First-principles data

| crystal | space group | case | functional | remark | result |
|---|---|---|---|---|---|
| alpha-quartz SiO2 | P3_221 | Si monovacancy complexed with a Zr-for-Si substitution (V_Si–Zr_Si), net spin 0 μB at charge -2 and 1 μB at charge -3, in a metastable form at charge -2 | HISS | it has rearranged away from the named sites; the same atoms are lower as another defect; a lower electronic state was found; one charge is never the lowest (negative U); an unsure charge correction; other motions may carry the capture; one vibration describes it poorly; such barriers missed their lab check, and real ones can be far lower | ΔE_b for h⁺ capture (Marcus), initial charge state -3 0.08 eV |
| Mo | Im-3m | periodically ordered alloy containing 1 As_Mo per 16 Mo lattice sites, neutral Mo15As cell of symmetry Pm-3m, in tension along [100], other stresses relaxed | r2SCAN meta-GGA | - | strain energy at 13.4% tensile strain 196.2 meV atom⁻¹; strain energy at 15% tensile strain 231.3 meV atom⁻¹; strain energy at 17.5% tensile strain 281.0 meV atom⁻¹ |
| rutile SnO2 | P42/mnm | P on O's site, net spin 0 μB at charge +7 and 1 μB at charge +6, in a metastable form at charge +6 | DD-r²SCAN | it has rearranged away from the named sites; one charge is never the lowest (negative U); an unsure charge correction; such barriers missed their lab check, and real ones can be far lower | hole capture barrier E_b (classical, CCD, initial charge state q = +6) 0.17 eV |
| zinc-blende ZnSe | - | H interstitial defect complexed with a H interstitial defect (H_i–H_i), charge 0, D2d symmetry, local vibrational mode: the 2nd highest of 3, mainly a rattling of the whole H2 molecule, 2-fold degenerate | PBEsol at r²SCAN's lattice | - | harmonic vibrational frequency (64-site supercell, single k-point) 643 1/cm |
| wurtzite AlN | P6_3mc | Si-for-Al substitution complexed with a Sc-for-Al substitution (Si_Al–Sc_Al), in its lowest form at each charge | DD-r²SCAN | not checked against measurements | relaxation volume of the defect with charge 0 5.7 Å3; slope of the defect formation energy versus biaxial strain in the (001) plane (tensile positive) for charge state 0 -139 meV/%; rate of change of the formation energy with uniaxial-stress tensile strain along [100], q = 0, lowest value over orientations -57 meV/%; rate of change of the formation energy with uniaxial-stress tensile strain along [100], q = 0, highest value over orientations -35 meV/% |
| bare Pnma-NiSi(010) (shortest cell edge along b) | - | surface Ni atom (bonded to 5 Si, and to Ta of the adsorbate; 0.2 Å below the adsorbate-free surface's top heavy atom) beside intact adsorbed TaF5, coverage 0.89 per nm² | PBEsol ΔSCF on r²SCAN+rVV10 geometries | its lab check passed, but had no case like this; the thin slab distorts; the surface is metastable, as it has a lower form; partly dissociated, with a bond stretched by over 18%; its calibration, in a metal, may not carry over; at best metastable, as a reacted form is lower | Ni 2p3/2 binding energy (referenced to the Fermi level, calibrated to one measured line) 853.81 eV |
| interstitial Ni in amorphous ZrO2 | - | charge 0, mean over cells' lowest sites | HSE06 on r²SCAN geometries | not checked against measurements; a learned potential made the glass | solution energy relative to a free nickel atom -2.00 eV |
| a-In-Ga-O (cation ratio In:Ga = 3:1) | - | 12 O atoms (those within 4 Å of the defect) at an O vacancy (charge 0; the missing O was bonded to 3 In; nearest metals In at 1.6 Å, In at 1.8 Å, In at 2.3 Å, Ga at 3.6 Å and In at 3.8 Å) | r2SCAN meta-GGA | not checked against measurements; a learned potential made the glass | mean O 1s binding energy shift in the initial-state approximation, relative to the same atoms without the defect 0.04 eV |
| SiH3_ad on the Si termination of tetragonal MoSi2(112) already bearing Br adatoms at an areal density of 6.5 nm⁻² | - | 1.24 nm² cell | rev-vdW-DF2 | the surface itself rearranges; the layer rearranges into a higher form than its reference, and a lower one may exist; the layer has a lower arrangement that the search missed | shortest Si(adsorbate)–Si(surface) bond length 2.36 Å; d_max(Si-H) within the adsorbate 1.50 Å |
| bare (111)-oriented Rh | - | band of the C-O stretch of CO bonded to three Rh (one mode per cell) at the reacting site after the step Ni(CO)4 → Ni(CO)3* + CO*, 1.0 nm² cell | r²SCAN+rVV10 | such values missed their lab check in r2SCAN+rVV10; the product may have lower forms | harmonic frequency ω 1766 1/cm |
| bare In0.5Ga0.5As(110) | - | etch step NF3(g) → F (on 1 In) + NF2 (on 1 As) (NF3 breaking its N-F bond), 1.46 nm² cell | rev-vdW-DF2//r²SCAN+rVV10 | not checked against measurements; the alloy is an ordered stand-in | reactant adsorption energy (negative if bound) -0.15 eV; product energy minus the sum of the isolated reactant energies -1.78 eV |
| 4H-SiC | - | B-for-C substitution (B_C), 4H polytype, charge 0, nearly C3v symmetry, atom: the defect's B, with 4 Si as neighbours | RPBE at r²SCAN's lattice | - | Einstein wavenumber ν̃_E in the stiffest direction with the remaining atoms held fixed (supercell of 96 sites, one k-point) 759 1/cm |